DFT results

According to r²SCAN, Al<sub>2</sub>InMg<sub>9</sub> (P4/mmm) has a modulus of elasticity in shear of 26.5 GPa, an E-modulus of 66.9 GPa, a Poisson ratio (ν) of 0.26, a ρ of 2.53 g/cm^3, a bulk modulus −V(∂P/∂V) of 47.1 GPa and a universal anisotropic index of 0.09.
According to r²SCAN, In<sub>2</sub>ZnMg<sub>5</sub> (I4/mmm) has a spectral width of the hyperbolic regime of 0.00 eV and a mean ε2 over 800–2500 nm (interband only, no Drude term) of 51.